When F interface diffusion at the Mo(110) ∥ TiN(111) CSL interface (Ti termination) (14:13 coincidence cell, rotation angle 0.8°, TiN strained by 0.2% and -2.7%) is calculated with GGA-PBEsol (remark: the same calculation in r2SCAN missed its lab check; an idealized interface), the fluorine interstitial migration energy in the [$\bar{1}$11] direction is 1.36 eV and the fluorine interstitial migration energy in the [1$\bar{1}$2] direction is 1.36 eV.